Simulation summary

When europous bromide in P4/n, tetragonal is calculated with r2SCAN+rVV10, the average Bader charge of Eu is 1.55 e and the average Bader charge of Br is -0.77 e.
We ran r2SCAN on L21 TbAg2In and found that its bulk modulus B0 is 87 GPa.
When TaMo3BeB3 in Amm2, orthorhombic is calculated with r2SCAN, the average volume per atom is 10.8 Å³ per atom.
We ran r2SCAN+rVV10 on AgGa2Se4 in P-42m, tetragonal and found that its Vzz(Se) is 9.55 ×10²¹ V/m² and its EFG asymmetry parameter η at the Se site is 0.83.
When Sc2AsSe in R-3m, rhombohedral is calculated with r2SCAN, the resistivity × MFP, worst axis is 18.1 ×10⁻¹⁶ Ω m².
We ran r2SCAN on samarium oxysulfide in P-3m1, trigonal and found that its average Bader charge of Sm is 2.10 e, its average Bader charge of O is -1.40 e and its average Bader charge of S is -1.40 e.
When Cs2Li4SbAs in Pmm2, orthorhombic is calculated with HSE06, the calculated VBM–CBM gap is 1.31 eV.
When Rb2CuVBr6 in P-3m1, trigonal is calculated with r2SCAN+U+rVV10, the Vzz(Br) is 16.3 ×10²¹ V/m², the EFG asymmetry parameter η at the Br site is 0.94, the Br NQCC (absolute value) is 121 MHz and the highest Br NQR frequency is 69.1 MHz.
We ran r2SCAN on TbMn6Sn6 in P6/mmm, hexagonal and found that its real part of the dielectric function at 633 nm is -3.8 and its imaginary part of the dielectric constant at a wavelength of 633 nm is 19.
We ran r2SCAN+rVV10 on CsLa2Ag3S5 in Cmcm and found that its hole effective mass along the a axis is 1.1 m_0, its hole effective mass along [001] is 1.4 m_0 and its mh* (∥ b) is 3.0 m_0.
We ran r2SCAN on Ti5Sb3Se in P63/mcm, hexagonal and found that its Vzz(Sb) is 16.1 ×10²¹ V/m², its EFG asymmetry parameter η at the Sb site is 0.07, its Sb NQCC (absolute value) is 212 MHz, its highest Sb NQR frequency is 63.4 MHz, its Vzz(Se) is -3.56 ×10²¹ V/m² and its EFG asymmetry parameter η at the Se site is 0.00.
We ran r2SCAN on Y2RuIrGa4 in Amm2 and found that its colour parameter L* is 77, its a* is -2, its b* (CIELAB color) is 6 and its chroma C* is 6.
When Y3TiGa12 in P4/mmm is calculated with r2SCAN, the free-carrier plasma energy without interband screening is 5.32 eV, the minimum Drude plasma frequency over polarization directions is 4.85 eV, the lowest plasmon energy is 14.46 eV, the LSPR quality factor −ε′/ε″ (λ = 633 nm) is 0.29, the solar absorptance at zero transmittance is 30 % and the luminous transmittance of a 10 nm thick film is 14 %.
When CaZr2Pt2 in I4/mmm, tetragonal is calculated with r2SCAN, the mean Ca Bader volume is 15.3 Å³, the mean Zr Bader volume is 16.2 Å³ and the mean Pt Bader volume is 33.8 Å³.
We ran r2SCAN on Ti2Te in Cmcm, orthorhombic and found that its nearest-neighbour bond length d(Ti–Te) is 2.81 Å and its nearest-neighbour Ti–Ti distance is 2.89 Å.
When CaLa6Sc in P4/mmm is calculated with r2SCAN, the nearest-neighbour La–La distance is 3.66 Å, the nearest-neighbour bond length d(La–Sc) is 3.66 Å and the nearest-neighbour bond length d(Ca–La) is 3.73 Å.
We ran r2SCAN on Ca2Ir2Pt in Immm, orthorhombic and found that its bulk modulus B0 is 119 GPa.
We ran r2SCAN+rVV10 on Sr8IrAg2 in C2/m, monoclinic and found that its plasma energy is 1.73 eV, its RMS Fermi velocity is 3.04 ×10⁵ m/s, its electrical resistivity times electron MFP is 54.4 ×10⁻¹⁶ Ω m², its ħω_p,min is 1.62 eV, its largest principal plasma frequency is 1.81 eV and its ρ0λ along the best axis is 50.2 ×10⁻¹⁶ Ω m².
We ran r2SCAN on Hf6AuSb2 in P-62m and found that its plasma energy is 3.19 eV, its RMS Fermi velocity is 3.86 ×10⁵ m/s, its electrical resistivity times electron MFP is 19.2 ×10⁻¹⁶ Ω m², its ħω_p,min is 1.54 eV, its largest principal plasma frequency is 5.07 eV and its ρ0λ along the best axis is 7.73 ×10⁻¹⁶ Ω m².
When Li7Fe5O12 in C2 is calculated with HSE06, the calculated direct band gap is 1.69 eV.
When Tl4USe5 in I4/m is calculated with r2SCAN+rVV10, the electron occupation of the 4p subshell per selenium atom is 4.3 and the occupied Se 4p band center relative to the valence band maximum is -1.79 eV.
When ScPtSi2 in Pnma, orthorhombic is calculated with r2SCAN, the electron occupation of the 3d subshell per scandium atom is 1.9, the DOS-weighted average of E − EF over occupied Sc 3d states is -2.17 eV, the electron occupation of the 5d subshell per platinum atom is 8.9, the DOS-weighted average of E − EF over occupied Pt 5d states is -4.61 eV, the electron occupation of the 3p subshell per silicon atom is 2.9 and the DOS-weighted average of E − EF over occupied Si 3p states is -3.52 eV.
When Pt2PdSn in I-4m2 is calculated with r2SCAN, the formation energy is -0.36 eV per atom.
We ran r2SCAN on YTaIr2Sb2 in Pmn21, orthorhombic and found that its elastic stiffness constant C44 is 64.9 GPa, its elastic stiffness constant C55 is 70.6 GPa and its elastic stiffness constant C66 is 64.8 GPa.
We ran r2SCAN on MnPd3Ge2 in Pnma and found that its Vzz(Mn) is 1.24 ×10²¹ V/m², its EFG asymmetry parameter η at the Mn site is 0.41, its Mn NQCC (absolute value) is 9.86 MHz and its highest Mn NQR frequency is 2.87 MHz.
When RbCuBeSe2 in Cmme, orthorhombic is calculated with r2SCAN shifted to the HSE06 gap, the na(589 nm) is 2.41, the index of refraction along b at a wavelength of 589 nm is 2.16 and the c-axis refractive index at 589 nm is 2.36.
When Na4UMo4O16 in I41/a, tetragonal is calculated with r2SCAN+U, the elastic stiffness constant C11 is 75.5 GPa, the elastic stiffness constant C12 is 29.6 GPa, the elastic stiffness constant C13 is 36.1 GPa, the elastic stiffness constant C33 is 70.1 GPa, the elastic stiffness constant C44 is 20.8 GPa and the elastic stiffness constant C66 is 18.9 GPa.
When Ta3RuRh2 in P4/mmm is calculated with r2SCAN, the formation energy is -0.42 eV per atom.
When SrCuZn2F8 in Cmmm, orthorhombic is calculated with HSE06, the calculated direct band gap is 4.50 eV.
When C32H30N4O4 in P-1, triclinic is calculated with r2SCAN+rVV10, the electron occupation of the 2p subshell per carbon atom is 2.8, the occupied C 2p band center relative to the valence band maximum is -4.90 eV, the electron occupation of the 1s subshell per hydrogen atom is 0.7, the occupied H 1s band center relative to the valence band maximum is -5.70 eV, the electron occupation of the 2p subshell per oxygen atom is 4.6 and the occupied O 2p band center relative to the valence band maximum is -3.72 eV.
We ran r2SCAN on titanium nickelide in Pnma, orthorhombic and found that its volume-normalized absorption cross section of a small nanosphere in water (400–700 nm) is 11 μm²/μm³ and its volume-normalized absorption cross section of a small nanosphere in water (700–1350 nm) is 4.3 μm²/μm³.
When Ca2Cu4In3 in Cmce, orthorhombic is calculated with r2SCAN, the spectral width of the indefinite-permittivity range is 0.00 eV and the average interband contribution to Im(ε) in the 800–2500 nm range is 44.